DFT results

## NbPt3 (Pmmn), r2SCAN structure, axes a < c < b
HSE06 results
average carrier speed at the Fermi level: 5.22 ×10⁵ m/s

## vacancy-compensated Gd-doped Pca2₁ ZrO2, Gd on 6.25% of cation sites and vacancies on 1.56% of O sites, εxx = εyy = -1% referred to the polar phase's (001) plane, this phase's own lowest-energy orientation, one SQS realization, Zr30Gd2O63
HSE06 on r2SCAN+rVV10 geometries results
remark: not checked against measurements; 4f levels left out
theoretical energy band gap (counting any defect levels): 5.09 eV

## amorphous 3:1:1 indium-gallium-zinc oxide, O atom (bonded to 2 In and 1 Ga; 3.65 Å from the defect) at an O vacancy (charge +2; the missing O was bonded to 3 In; nearest metals In at 2.6 Å, In at 2.6 Å, In at 2.7 Å, In at 3.1 Å and In at 3.5 Å)
r²SCAN results
remark: not checked against measurements; a learned potential made the glass; without the cell's charged background, about 0.2 eV higher per unit of positive charge; with the core hole its sign may differ
initial-state chemical shift of the O 1s binding energy from its mean in the defect-free film: 0.71 eV
initial-state contribution to the O 1s binding energy shift, referenced to the same atom with no defect present: 0.45 eV

## hydroxylated α-Al2O3(1-102) surface with 4.1 terminal and 4.1 bridging OH groups per nm², band of the Al-O stretch of OH bonded to Al (mixed with the motion of the slab's own bonds; 5 modes per cell), A_cell = 1.2 nm²
PBEsol results
remark: not checked against measurements; rough, from few k-points
sum of the two in-plane components of the infrared intensity per cell: 720 km/mol

## Ag on Pt's site in free-standing monolayer 1T-PtSe2
dielectric-dependent range-separated hybrid r2SCAN results
remark: such values missed their lab check
(0/+1) donor level above the valence band: 0.43 eV
(0/+1) donor level below the conduction band: 2.05 eV
(+1/0) charge transition level relative to the vacuum level: -6.02 eV
(-1/0) acceptor level above the valence band: 1.48 eV
(-1/0) acceptor level below the conduction band: 0.99 eV
(0/-1) charge transition level relative to the vacuum level: -4.96 eV

## β-gallium(III) oxide, oxygen divacancy (V(O)–V(O)), 3-fold Ga-coordinated O site (mean distance 1.87 Å) and 3-fold Ga-coordinated O site (mean distance 1.87 Å), total magnetic moment 1 μB for q = +1 and 0 μB for q = 0, metastable configuration for q = +1
HISS results
remark: one charge is never the lowest (negative U); the host also self-traps holes; from an extrapolated curve; such barriers missed their lab check, and real ones can be far lower
height of the crossing point above the initial-state minimum in the configuration coordinate diagram, hole capture at q = 0: 0.33 eV

## a-Si3N4 slab terminated by NH2 (4.3 nm⁻²) and NH (4.3 nm⁻²), W(CO)6 adsorbed, supercell area 1.16 nm², p_gas = 10 Pa
transition-state theory on r2SCAN+rVV10 results
remark: not checked against measurements; one patch of a glass that a learned potential made; the slab has a lower form
log10 of the equilibrium fractional coverage by the intact molecule at 250 °C, ignoring reactions: -8.3

## slab model of the orthorhombic Pca21 HfO2 (100) surface (free-standing, 7 cation layers), c as the polar axis, unpassivated
r2SCAN+rVV10 results
remark: not checked against measurements; the k-mesh can miss a band edge
χ (bulk CBM, two-surface average): 3.06 eV

## Ir(111) with 1.0×10¹⁴ cm⁻² O adsorbed on the terrace, etch step *IrO2 + *O → IrO3(g) (the Ir is an adatom, and takes O from the terrace), A = 1.02 nm² per surface cell
r2SCAN+rVV10 results
remark: not checked against measurements; the open-shell product is less sure
energy of reaction with the products at infinite separation: 4.15 eV
reaction energy of the product desorption step: 3.19 eV

## HZO (Pc), H–O defect pair (H(i)–O(i)), polar o-phase, Hf/Zr on alternating (001) planes, q = -3, defect point group C1
RPBE at r2SCAN's lattice results
d_min(H–Zr) at the defect (96-atom host supercell, 1 k-point): 1.920 Å
O–Zr separation averaged over 2 neighbours of the defect's oxygen atom (96-site supercell, single-k-point sampling): 2.075 Å

## tetragonal (P42/nmc) ZrO2:Sc with Sc at a cation-site fraction of 6.25% and compensating V_O at an O-site fraction of 1.56%, εxx = εyy = -3% referred to the polar phase's (111) plane, this phase's own lowest-energy orientation, one SQS realization, Zr30Sc2O63
r²SCAN results
remark: not checked against measurements; the tetragonal cell is distorted, and is tetragonal only on average
min(apc, bpc, cpc): 5.126 Å
middle pseudocubic lattice parameter: 5.133 Å
length of the longest pseudocubic cell edge: 5.282 Å

## pristine TiN(100), C atom (bonded to 2 H, C and Ru; one of 2 alike) of intact adsorbed tricarbonyl(2,3-dimethylbutadiene)ruthenium, coverage = 0.86/nm2
r2SCAN on r2SCAN+rVV10 geometries results
Bader effective charge of carbon in the ground state: -0.16 e

## rubidium copper sulfide (RbCu4S3) (P4/mmm), r2SCAN-relaxed structure
r2SCAN + Boltzmann transport with a constant mean free path results
remark: not checked against measurements
Δρ⊥/ρ0 (orbital, averaged over three axes, Bλ = 100 T·nm): 0.69 %
Δρ⊥/ρ0 (orbital, averaged over three axes, Bλ = 1000 T·nm): 25 %
relative resistivity change from orbital motion in a longitudinal magnetic field, averaged over three axes at Bℓ = 100 T nm: 0.15 %
relative resistivity change from orbital motion in a longitudinal magnetic field, averaged over three axes at Bℓ = 1000 T nm: 2.4 %

## silicon (Fd-3m), Cl on an interstitial site at the Shockley partial with a 30° angle between Burgers vector and dislocation line, Burgers vector 1/6⟨112⟩, line along ⟨110⟩, glide plane (111), core structure: glide set, with its core atoms paired along the line, one defect per 15.4 Å of line
HSE06 on r2SCAN geometries results
remark: the same calculation in r2SCAN missed its lab check
defect–dislocation binding energy at EF = EV + 0.16 eV, positive for attraction: 1.67 eV
defect–dislocation binding energy at EF = EV + 1.11 eV, positive for attraction: 3.07 eV

## α-cristobalite SiO2(101) surface with a coverage of 4.9 F/nm², etch step (*O)3SiF + HF(g) + H2O(g) → (*O)2SiF2 + *OH + H2O(g) (HF breaking the Si-O back bond, with H2O as the proton's relay), 1.63 nm² slab model
HSE06-D3(BJ)//r2SCAN+rVV10 with a CCSD(T) cluster correction results
remark: r2SCAN+rVV10 missed its lab check on barriers; a lower path may exist
E_act (adsorbed reactants → TS): 1.11 eV
energy of the transition state with respect to the infinitely separated reactants: 0.37 eV
reverse barrier from the adsorbed products: 0.71 eV

## uncovered Cu(111) surface, etch step CF4(g) → CF3 (on 1 Cu) + F (on 3 Cu) (CF4 breaking its C-F bond), A = 0.88 nm² per surface cell
transition-state theory on rev-vdW-DF2//r2SCAN+rVV10 results
remark: not checked against measurements
log10 of the gas-surface reaction rate per open site in s⁻¹ at 1 Torr and 25 °C, gas phase as the initial state: -24.6
log10 of the gas-surface reaction rate per open site in s⁻¹ at 1 Torr and 250 °C, gas phase as the initial state: -12.2
log10 of the gas-surface reaction rate per open site in s⁻¹ at 1 Torr and 600 °C, gas phase as the initial state: -5.3
base-10 logarithm of the forward rate constant in s⁻¹ at 25 °C, with the adsorbed state as the initial state: -16.3

## Al(CH3CH(CH2)CH3)I2 adspecies on (110)-oriented, aluminum-terminated gamma TiAl
r2SCAN+rVV10//rev-vdW-DF2 results
remark: the same calculation in rev-vdW-DF2 missed its lab check; some starts fell apart, so it may be short-lived; the slab's lower magnetic state isn't used
adsorption energy (negative values indicate binding): -2.08 eV
reaction energy to form it from solid aluminum and gaseous CH4, HI and H2: -1.24 eV

## aqueous oxidation of the Si-Si bond of SiH(OH)-SiH2 in the ring SiH(OH)(SiH2)4 (a cluster model of amorphous silicon) by peracetic acid, explicit solvation by 3 extra waters, 1 molar etchant, oxidation in more than one elementary step
ωB97M-V/SMD//B3LYP-D4 results
remark: this method missed its lab check
Gibbs free energy of the reactant complex relative to the separated reactants at 25 °C: 14.3 kJ/mol
Gibbs free energy of the first transition state (Si-O bond formation) relative to the separated reactants at 25 °C: 74.8 kJ/mol
ΔG of the adduct intermediate with respect to the separate reactants at 25 °C: 60.9 kJ/mol
ΔG‡ of TS2 measured from the separated reactants at 25 °C (Si–O formation with Si–Si and O–O scission): 77.0 kJ/mol
Gibbs free energy of the product complex relative to the separated reactants at 25 °C: -512.2 kJ/mol

## W (110), bare, reaction [C2H5O]* + Mo(NtBu)2(NMe2)2 → NMe2* + [C2H5O]Mo(NtBu)2(NMe2) (Mo(NtBu)2(NMe2)2 = bis(tert-butylimido)bis(dimethylamido)molybdenum) at a full inhibitor layer of ethanol (bound by EtOH → C2H5O* + ½ H2; 6.7 per nm²), slab cell with a surface area of 1.48 nm²
optB88-vdW//r2SCAN+rVV10 results
remark: not checked against measurements; the separated products may be too high
reaction energy from the separated reactants to the separated products: 1.06 eV

## the reaction CH3CO* → CH3C* + O* on Rh(111)
harmonic transition-state theory on r2SCAN+rVV10//rev-vdW-DF2 results
remark: the same calculation in rev-vdW-DF2 missed its lab check on barriers; the slab's lower magnetic state isn't used
log10 k_fwd (s⁻¹) at 200 °C: -1.3
log10 k_fwd (s⁻¹) at 300 °C: 1.1
log10 k_fwd (s⁻¹) at 400 °C: 2.8
300 °C reverse rate constant per site at unit coverages, log10(k/s⁻¹): -2.6

## magnesia (Fm-3m), Mg-site Mn, most favourable atomic arrangement for each defect charge
HSE06 results
remark: not checked against measurements
(0/+1) donor level above the valence band: 2.67 eV
shift per unit pressure of the (+1/0) defect level measured from the valence band edge, ET − EV: 19 meV/GPa
shift per unit pressure of the (+1/0) trap depth measured from the conduction band edge, EC − ET: 45 meV/GPa

## gaseous Ta(OH)2⁺, triplet, cation of: dihydroxotantalum
ωB97M-V//ωB97X-D3(BJ) results
remark: the singlet is spin-contaminated, so the true gap may differ much; a ground state's spin is unsure
relative electronic energy of the singlet (triplet = 0): 0.02 eV

## 4H-silicon carbide, H interstitial, 4H polytype, charge 0, spin 1/2, about C3v symmetry, nucleus: H with 3 Si at 1.94 Å and 3 C at 2.09 to 2.10 Å, part of the defect and with the most spin
PBEsol on HSE06 geometries results
remark: this charge is never the stable one
A_iso(¹H): 882 MHz
T(¹H) (A∥ = A_iso + 2T): -0.05 MHz
spin density integrated over the atom's Voronoi cell: 0.417 electrons

## near-interfacial oxygen vacancy in the Al2O3/Si(001) system, 1.4 Å into the amorphous Al2O3 from interface 1, the upper (001) face of Si against Al2O3, at a site bonded to 2 Al + 1 Si, Fermi level at the VBM of Si, against O2 molecules
HISS results
remark: one site in one model; not checked against measurements
E^f (q = +1): 4.89 eV